[r2SCAN] TaW (103) (P4/nmm): E_surf = 3.22 J m-2
[r2SCAN] Nb6InSb (110) (Pm-3): E_surf = 2.06 J m-2
[r2SCAN] W2ReC3 (11-20) (P-6m2): E_surf = 3.67 J m-2
[r2SCAN+rVV10] Li2MgSnTe4 (103) (I-4): E_surf = 0.49 J m-2
[r2SCAN] GaGeP (11-21) (P3m1) (remark: may be polar): E_surf = 1.06 J m-2
[r2SCAN+rVV10] GeSiB5 (Cm), (010) surface: E_surf = 2.58 J m-2
[r2SCAN] ZnBeSe2 (110) (I-42d): E_surf = 0.48 J m-2
[r2SCAN] ZnSc26N27 (100) (Fm-3m): E_surf = 1.32 J m-2